Calculated properties

In experiments on Cu2SiSe3 (Cc), the density is 5.15 g/cm³ (β, monoclinic). DFT (r2SCAN) gives Cu2SiSe3 [Cc, #9] a ρ of 5.25 g/cc, an E_compound − E_competing phases of 17 meV/atom and an atomization energy per atom of 3.69 eV/atom. DFT-PBE predicts that Rh2ZrGa [Fm-3m, #225] has a ρ of 9.58 g/cc, an E_compound − E_competing phases of -62 meV/atom, an atomization energy per atom of 5.90 eV/atom and a density of states at the Fermi level of 0.99 per eV per atom. DFT-PBE predicts that Lu2Hf2BS3 [P63/mmc, #194] has a ρ of 9.45 g/cc, an E_compound − E_competing phases of 33 meV/atom, an atomization energy per atom of 6.02 eV/atom and a density of states at the Fermi level of 0.45 per eV per atom. r²SCAN+rVV10 gives BePdF6 [P-1, #2] a ρ of 4.29 g/cc and an atomization energy per atom of 3.87 eV/atom.